DFT results

LAK on r2SCAN geometries predicts that an In atom (bonded to 5 O; to 6 O without the defect; 2.60 Å from the defect) at an O vacancy holding one H (charge +1; as H on metal; the missing O was bonded to 4 In; nearest metals In at 2.0 Å, In at 2.3 Å, In at 2.6 Å, In at 2.6 Å and In at 3.5 Å) in amorphous In-Ga-Zn-O (In:Ga:Zn = 4:1:1) (remark: such values missed their lab check, which had only other elements; a learned potential made the glass) has a quadrupole coupling C_Q of ¹¹⁵In of 286 MHz.
r²SCAN gives an O atom (bonded to 1 In, 1 Ga and 1 Zn; to 2 In, 1 Ga and 1 Zn without the defect; 2.61 Å from the defect) at an O vacancy (charge 0; the missing O was bonded to 1 In, 1 Ga and 1 Zn; nearest metals In at 1.6 Å, Ga at 1.6 Å, Zn at 2.7 Å, Zn at 3.1 Å and Ga at 3.4 Å) in InGaZnO₄ in the amorphous phase (remark: such values missed their lab check; a learned potential made the glass) a quadrupole coupling C_Q of ¹⁷O of 3.58 MHz and a field-gradient asymmetry η of 0.73.
optB88-vdW//rev-vdW-DF2 gives CH₃NC(CH₃)NCH₂ on Al-terminated RuAl(100) (remark: the same calculation in rev-vdW-DF2 missed its lab check) an adsorption energy (negative if bound) of -3.54 eV and a formation energy (against CH4(g), NH3(g) and H2(g)) of 2.48 eV.
HSE06 ΔSCF on r2SCAN geometries predicts that Ge on Al's site next to interstitial N in wurtzite AlN (P63mc) (charge 0, atom: N with 1 N at 1.47 Å, 1 Ge at 1.75 Å and 3 Al at 2.03 to 2.12 Å, part of the defect) (remark: such values missed their lab check) has a core-level N 1s binding-energy shift (relative to the perfect crystal) of 0.80 eV.
optB88-vdW//rev-vdW-DF2 gives the dissociation of adsorbed Cp into adsorbed cyclo[CCHCHCHCH] and an adsorbed H atom on Ni(111) (remark: the same calculation in rev-vdW-DF2 missed its lab check) an activation barrier from the adsorbed reactant of 1.24 eV.
r²SCAN gives the O-O pair (O off-centre on a vacant Ni site) in NiAl (Pm3̄m) (CsCl type structure, 108-site supercell, 4.14 Å apart, on lattice sites 4.96 Å apart, sharing 1 host neighbour, each O beside 4 Al and 1 Ni) (remark: not checked against measurements; may include binding to the vacancy beside O; the interaction reaches far, so further shells and periodic images may matter) a binding energy (positive if they attract) of 0.203 eV.
r²SCAN gives Ti substituting for Si at the coincidence interface of C54 TiSi2(001) with Si-terminated 3C-SiC(111) (one antisite atom per 0.59 nm², matched at 3:7 surface cells, rotated by 10.7°, SiC strained by 1.6% and 1%, with a the shortest axis and c the longest) (remark: this method missed its lab check; an idealized interface, with no sites tried inside the SiC) a Rice-Wang change in the work of separation per antisite atom (negative if embrittling) (antisite atom on the TiSi2 fracture surface) of 0.46 eV and a change in the work of separation per area (antisite atom on the TiSi2 fracture surface) of 0.12 J/m².
r2SCAN+rVV10 with PBEsol's Born charges and ε∞ gives perovskite SrTiO3 with 1 La for Sr and 1 Ga for Ti in 8 formula units (one quasi-random cell, stress-free, space group P1, pseudocubic axes a ≤ b ≤ c, single domain at 0 K and fixed strain) (remark: this method missed its lab check; functionals disagree on how polar it is; seems to include a switch that may be irreversible; the cell is polar, so this may be a frozen ferroelectric's response; its symmetry isn't settled; omits the quantum motion that keeps real SrTiO3 non-polar) a permittivity between fields of ±1 MV/cm (along c) of 183, a polarization induced by 1 MV/cm (along c, in the stiffer sense) of 12.07 μC/cm², an energy density stored at 1 MV/cm (along c, in the stiffer sense) of 4.65 J/cm³, a polarization induced by 1 MV/cm (along c, in the softer sense) of 20.19 μC/cm² and an energy density stored at 1 MV/cm (along c, in the softer sense) of 6.49 J/cm³.
r²SCAN predicts that an extra F atom in amorphous WN (in one cell, at the most stable site, with nearby atoms W 2.04, W 2.04, N 2.32, N 2.34 Å away) (remark: a learned potential made the glass) has a Bader charge of F of -0.72 e, a rough partial volume of F of 5.0 Å³ and a largest displacement of a host atom (one of N) of 0.27 Å.
r²SCAN gives a Ga atom (neighbours O at 1.82, 1.87 and 1.88 Å; nearest metal Zn at 2.85 Å; 1.79 Å from the defect) with the most spin in its sphere at an O vacancy (charge +1; the missing O was bonded to 1 Ga and 2 Zn; nearest metals Zn at 1.4 Å, Ga at 1.8 Å, Zn at 3.0 Å, Zn at 3.3 Å and Ga at 3.4 Å) in amorphous gallium-zinc oxide (1:2 Ga:Zn) (remark: not checked against measurements; a learned potential made the glass; this method's Ga and In couplings were 30 to 70% too small in two measured radicals; the isotropic part lacks core polarization; this form is never the stable one in HSE06) an isotropic ⁶⁹Ga hyperfine coupling of 1884 MHz, a principal ⁶⁹Ga hyperfine value (smallest in size) of 1813 MHz, a principal ⁶⁹Ga hyperfine value (middle in size) of 1814 MHz and a principal ⁶⁹Ga hyperfine value (largest in size) of 2025 MHz.
LAK ΔSCF on r2SCAN geometries gives an O atom (of a hydroxyl; neighbours In at 2.14 Å (which has 5 O), In at 2.20 Å (6 O), In at 2.60 Å (5 O); H at 1.000 Å; 1.0 Å from the defect) at an O vacancy holding two H (charge +2; as one H on metal and a hydroxyl; the missing O was bonded to 3 In and 1 Zn; nearest metals In at 2.1 Å, In at 2.1 Å, In at 2.6 Å, Zn at 2.7 Å and In at 3.6 Å) in amorphous In-Ga-Zn-O (In:Ga:Zn = 5:1:3) (remark: a learned potential made the glass; includes a lasting rearrangement of the glass; without the cell's charged background, about 0.2 eV higher per unit of positive charge) a core-level O 1s binding-energy shift (relative to its element's mean in the defect-free film) of 1.10 eV.
rev-vdW-DF2 gives Ru(101̄5) slab carrying adsorbed Ru(cyclo[CCHCHCHCHCH]) (remark: this method missed its lab check) a formation energy (against Ru(s), CH4(g) and H2(g)) of 4.72 eV.
PBEsol ΔSCF on r2SCAN+rVV10 geometries gives a surface Si atom (bonded to 3 Si, and to Si of the adsorbate; 0.1 Å above the adsorbate-free surface's top heavy atom) beside the adsorbed product of the step Si-H* + SiMe3(NMe2) → Si-SiMe3* + HNMe2 on dimerized Si(100) (2×1) with a monolayer of H, one on each dimer atom (coverage 0.85 per nm²) (remark: its lab check passed, but had no case like this; the product may have lower forms) a core-level Si 2p3/2 binding energy (from the vacuum level of the adsorbate-free surface, calibrated to one measured line) of 103.94 eV and a core-level Si 2p3/2 binding-energy shift (relative to the substrate's own line) of -0.05 eV.
r²SCAN predicts that missing oxygen atom in the amorphous Ga₂O₃ network (remark: a learned potential made the glass; not checked against measurements; the RPA puts such levels lower in energy) has a standard deviation over sites of the transition level (+2/0) of 0.39 eV, a standard deviation over sites of the transition level (+2/0, after any downhill hop at each charge) of 0.29 eV and a standard deviation over sites of the transition level (+2/0, with both charges kept at one site) of 0.35 eV.
r2SCAN+rVV10 gives Mg-doped wurtzite ZnO with Mg on 50% of cation sites (stress-free, one quasi-random Zn24Mg24O48 cell) (remark: this method missed its lab check) an optical permittivity perpendicular to c of 3.40 and an optical permittivity along c of 3.47.
r2SCAN on r2SCAN+rVV10 geometries predicts that the reaction B-C + H2 → B-H + H-C of one molecule with one B-C bond in amorphous SiBCN containing 8 atomic percent hydrogen (modeled as Si₂₈B₂₄N₅₄C₈H₁₀) (at one 1.64 Å bond picked for a low transition state, with the attacked B bonded to 1 N and 2 C, and the leaving C to 2 B and 2 Si at angles of 91°, 117° and 121° to the bond) (remark: not checked against measurements; the glass is a bond-switching model; this glass's gap and easiest reactions may be those of defects) has an energy of the molecule beside the bond before it reacts (relative to the free gas and the empty glass) of -0.06 eV.
ωB97M-V//ωB97X-D3(BJ) gives gaseous MoOBr (name: bromooxomolybdenum) (remark: not checked against measurements; a ground state's spin is unsure) an adiabatic electron affinity of 1.56 eV and an anion vertical detachment energy of 1.59 eV.
LAK on r2SCAN geometries gives an O atom (bonded to 4 In; 3.47 Å from the defect) at interstitial H (charge +1; as a hydroxyl; nearest metals In at 2.5 Å, In at 2.6 Å, In at 2.9 Å, In at 3.1 Å and In at 3.3 Å) in amorphous In2O3 (remark: such values missed their lab check; a learned potential made the glass; the structure isn't a minimum in HSE06) a quadrupole coupling C_Q of ¹⁷O of 3.27 MHz.
r²SCAN predicts that F interstitial in amorphous Ga-Zn-O (Ga:Zn = 2:1) (at a site where it rests at charge -1 as a fluoride ion, with F bonded to Ga at 1.98 Å, Ga at 2.04 Å, Fermi level at the conduction band minimum, against ½F2) (remark: a learned potential made the glass; not checked against measurements; one site in one model) has a formation energy (charge -1) of -3.29 eV.
RPBE ΔSCF on r2SCAN+rVV10 geometries predicts that a C atom (bonded to H and 2 C, and to Rh of the surface; one of 5 alike) of intact adsorbed aniline on adsorbate-free Rh(111) (coverage 1.01 per nm²) (remark: not checked against measurements) has a core-level C 1s binding-energy shift (relative to C bonded to H and 2 C in gaseous aniline, 1.39 and 1.39 Å from its heavy neighbours, after adding the adsorbate-free surface's work function) of -0.29 eV.
PBEsol ΔSCF on r2SCAN+rVV10 geometries predicts that a Si atom (in C3H8ClOSi; bonded to O, C and Cl, and to O of the surface) of the adsorbed product of the step O-Si(nPr)Cl2* + H2O → O-Si(nPr)Cl(OH)* + HCl (earlier: Si(nPr)Cl3 binds at O-H and loses Cl as HCl) on amorphous SiO₂ with 4.1 OH groups/nm² (coverage 0.69 per nm²) (remark: not checked against measurements; one small patch, and a learned potential made the glass; the surface is metastable, as it has a lower form; the product may have lower forms) has a core-level Si 2p3/2 binding-energy shift (relative to Si bonded to C and 3 Cl in gaseous Si(nPr)Cl3) of -0.86 eV.
r2SCAN+rVV10 predicts that wurtzite AlN doped with Si (6.25% of cation sites), charge-compensated by cation vacancies (2.08% of cation sites) ((0001) film at -2% biaxial strain, one quasi-random Al44Si3N48 cell) has a volume per cation site of 19.99 Å³, a c/a ratio of 1.655, a mean internal parameter u of 0.3762 and a mean in-plane stress (positive if tensile) of -10.3 GPa.
r2SCAN+rVV10 gives polar orthorhombic (Pca21) ZrO2 with Sm on 12.5% of the cation sites and compensating vacancies on 3.12% of the O sites (stress-free, one quasi-random Zr28Sm4O62 cell) (remark: a more distorted form of the stress-free polar phase is lower) a volume per cation site of 35.10 Å³ and a mean polar displacement of the anions from their fluorite sites of 0.234 Å.
rev-vdW-DF2 predicts that HF on pristine β-Mo₂N-type tetragonal W₂N(001) (coverage 0.68 per nm², intact) (remark: the same calculation in r2SCAN+rVV10 missed its lab check; the surface is metastable, as it has a lower form; at best metastable, as a reacted form is lower in r2SCAN+rVV10) has an adsorption energy (negative if bound) of -0.50 eV.
rev-vdW-DF2 predicts that MoO(C₂H₅)F₃* dissociation to MoO(C₂H₄)F₃* + H* at the (110) surface of molybdenum (remark: this method puts whole depositions too far uphill) has a reaction energy (each species adsorbed separately) of -0.69 eV.
PBEsol (partly with r2SCAN force constants) + T-matrix and Boltzmann transport gives As_Sn in rutile SnO₂ (charge +1, no free-carrier scattering, averaged over directions) (remark: the same calculation in r2SCAN missed its lab check on dopants that give free carriers; the defect's scattering is probably a little low) a lattice thermal conductivity at 300 K (1e17 defects/cm³) of 38.4 W/(m K), a lattice thermal conductivity at 300 K (1e18 defects/cm³) of 38.3 W/(m K), a lattice thermal conductivity at 300 K (1e19 defects/cm³) of 37.7 W/(m K), a lattice thermal conductivity at 300 K (1e20 defects/cm³) of 33.0 W/(m K) and a lattice thermal conductivity at 300 K (1e21 defects/cm³) of 19.7 W/(m K).
LAK ΔSCF on r2SCAN geometries gives an O atom (neighbours Ga at 1.80 Å (which has 4 O), Zn at 2.06 Å (5 O), In at 2.09 Å (6 O)) in amorphous In-Ga-Zn-O (In:Ga:Zn = 2:2:1) (defect-free, quenched sample 4) (remark: not checked against measurements; a learned potential made the glass) a core-level O 1s binding-energy shift (relative to its element's mean in the defect-free film) of -0.72 eV.
r2SCAN on r2SCAN+rVV10 geometries predicts that the reaction P-O + H2O → P-OH + H-O of one molecule with one P-O bond in borophosphosilicate glass with three B and two P to 14 Si (modelled as Si28B6P4O75) (at one 1.57 Å bond picked as typical, with the attacked P bonded to 4 O, and the leaving O to 1 P and 1 Si at an angle of 127° to the bond) (remark: barely checked against measurements; the glass is a bond-switching model; other bonds change too; probably about 0.2 eV too low, to judge by coupled cluster on molecules; the highest of 3 saddles; the H passes by way of another atom; includes the molecule's move from another atom, where it may react more easily; a higher saddle may lie on the way) has an activation barrier (from the molecule's lowest state beside the bond) of 1.66 eV.
r2SCAN+rVV10 predicts that a 180° wall with an (010) wall plane in the polar o-phase (Pca2_1) of HfO₂ (with the tetragonal pattern kept and the polar layers in register, strained across the polar axis by -3% along a and 0% along b) (remark: not checked against measurements) has a computed band gap (of a single domain, on the supercell's k-mesh) of 4.9 eV, a computed band gap (with the walls, on the supercell's k-mesh) of 4.8 eV, a valence band edge relative to a single domain's of 0.09 eV and a conduction band edge relative to a single domain's of 0.00 eV.
LAK gives MoAl₁₂ (Im3̄) (r2SCAN structure) a product ρλ of resistivity and mean free path (constant mean free path) of 22.0 ×10⁻¹⁶ Ω m².
HSE06 on r2SCAN+rVV10 geometries predicts that an m-ZrO₂ (001) slab in vacuum (P21/c, 5 cation layers) (bare) (remark: not checked against measurements; the k-mesh can miss a band edge) has an electron affinity (from the bulk band edge, mean of both faces) of 3.10 eV.
GGA-PBEsol gives Co (Fm-3m) (remark: not checked against measurements) a bulk ballistic conductance per area at 300 K (along [1-10]) of 1.66 ×10¹⁵ S/m².